the reaction Mo((CH3)3CN)2Cl2* → Mo(CH3C(CH2)(CH3)N)((CH3)3CN)Cl2* + H* on Mo(110) precovered with 5.7 CH3 per nm² (1.75 nm² cell) was studied in harmonic transition-state theory on optB88-vdW//rev-vdW-DF2 (remark: the same calculation in rev-vdW-DF2 missed its lab check on clean surfaces' barriers; a ligand has nearly left the adsorbed molecule; may be too fast, as any rise to the separated fragments isn't counted), where its lg(k_fwd/s⁻¹) at 200 °C equals 3.8, its lg(k_fwd/s⁻¹) at 300 °C equals 5.4 and its lg(k_fwd/s⁻¹) at 400 °C equals 6.5.

the reaction AlH3(N(CH3)3)* → AlH3* + N(CH3)3* on Ir(111) precovered with 2.5 Me-amd per nm² (1.61 nm² cell, Me-amd: N,N'-dimethylacetamidinate) was studied in harmonic transition-state theory on r2SCAN+rVV10//rev-vdW-DF2 (remark: the same calculation in rev-vdW-DF2 missed its lab check on clean surfaces' barriers; it may split as it lands; the barrier may be too high, as the path starts above the reactants' lowest state; may be too fast, as any rise to the separated fragments isn't counted), where its lg(k_fwd/s⁻¹) at 200 °C equals -3.6, its lg(k_fwd/s⁻¹) at 300 °C equals -0.7 and its lg(k_fwd/s⁻¹) at 400 °C equals 1.4.

the reaction Rh(EtCp)(cod)* → Rh(cyclo[CCH2CH2CHCHCH2CH2CH])(EtCp)* + H* on Rh(211) precovered with 7.3 CO per nm² (1.78 nm² cell, cod: 1,5-cyclooctadiene) was studied in harmonic transition-state theory on optB88-vdW//rev-vdW-DF2 (remark: the same calculation in rev-vdW-DF2 missed its lab check on clean surfaces' barriers; may be too fast, as any rise to the separated fragments isn't counted), where its lg(k_fwd/s⁻¹) at 200 °C equals 11.2, its lg(k_fwd/s⁻¹) at 300 °C equals 11.6, its lg(k_fwd/s⁻¹) at 400 °C equals 11.9 and its log10 of the reactive uptake coefficient at 300 °C, excluding site blocking by the layer equals 0.0.

HCOOH* dissociating to HCOO* + H* on Ru(0001) at 1.9 chd/nm² (1.59 nm² cell, chd: 1,3-cyclohexadiene) was studied in harmonic transition-state theory on RPBE//rev-vdW-DF2, where its lg(k_fwd/s⁻¹) at 200 °C equals 11.9, its lg(k_fwd/s⁻¹) at 300 °C equals 12.1, its lg(k_fwd/s⁻¹) at 400 °C equals 12.3 and its log10 of the site-normalized backward rate constant in s⁻¹ at unit coverages, 300 °C equals 2.9.